Task: estimate the transition-state theory on rev-vdW-DF2//r2SCAN+rVV10 (no better than guessing on published processes) result for the initial uptake of tricarbonyl(trimethylenemethane)ruthenium after the inhibitor aniline (100 Pa; a full layer wherever it stays) on bare Ru(0001) versus β-Si3N4(0001) with 6.0 OH and 6.0 NH per nm² (precursor at 10 Pa) (remark: this method missed its lab check on sticking probabilities; first steps on ideal surfaces, not a film's selectivity; the limits are for a further step that takes 1 s or no time; the slab has a lower form; this approach missed its lab check on selectivity; uptake on Ru(0001) may be too high; uptake on hydroxylated Si3N4 may be too low).
Answer: lower bound on log10 of the Ru(0001):hydroxylated Si$_3$N$_4$ uptake-rate ratio at 250 °C 13.0, lower bound on log10 of the Ru(0001):hydroxylated Si$_3$N$_4$ uptake-rate ratio at 350 °C 11.6, upper bound of log10 of the Ru(0001)-to-hydroxylated-Si$_3$N$_4$ uptake-rate ratio at 250 °C 15.4 and upper bound of log10 of the Ru(0001)-to-hydroxylated-Si$_3$N$_4$ uptake-rate ratio at 350 °C 14.6